Simulation summary

According to DFT (PBEsol), Ti at the Σ3 (112)[1-10] twin (coherent, symmetric tilt) in bcc Mo (1.37 solutes per nm² of boundary) (remark: the same calculation in r2SCAN missed its lab check; the solute's site lies off the boundary plane) has a solute segregation energy from its most stable site in bulk Mo to the most favourable segregation site (negative for exothermic segregation) of 0.15 eV.